Calculated properties

[r²SCAN] CrTi₃C₂As₂ (P3m1), (101̄2) facet, terminated by Ti over TiAs: work function = 3.68 eV
[r²SCAN] GdMg₃ intermetallic (Fm3̄m), (111) facet, terminated by half a plane of Mg over Mg and Gd: work function = 3.81 eV
[r²SCAN] Ca2Ni12P7 (P-6), (10-10) surface, ending in Ni over P and Ca: work function = 3.65 eV
[r²SCAN] SnCu₂SeS₂ (Cmc2₁), (001) facet, terminated by 2 S over Se: work function = 6.02 eV
[r²SCAN] CaCu2Si2 (I4/mmm), (101) surface, ending in half a plane of Ca over Cu: work function = 2.72 eV
[r²SCAN] MnIr₂ intermetallic (Cm), (001) facet, terminated by Mn over Ir: work function = 4.71 eV
[r²SCAN] magnesium vanadium nitride (MgVN₂) (P2/c), (101̄) facet, terminated by MgVN₂ over MgVN₂: work function = 3.28 eV
[r²SCAN] CaSc₃B₄O₁₂ (R32), (112̄0) facet, terminated by O over 2 O and Sc: work function = 6.64 eV
[r²SCAN] hafnium titanium nitride (HfTiN) (Cmmm), (010) facet, terminated by Ti₂N₂ over Hf: work function = 2.95 eV
[r2SCAN+rVV10] cerium titanium antimonide (Ce₃TiSb₅) (P6₃/mcm), (101̄1) facet, terminated by Sb over Ce: work function = 4.15 eV
[r²SCAN] Gd2CoGe2 (C2/m), (001) surface, ending in Gd over Ge: work function = 2.91 eV
[r²SCAN] iron boride (Fe₃B₂) (P4/mbm), (100) facet, terminated by half a plane of Fe over B: work function = 4.33 eV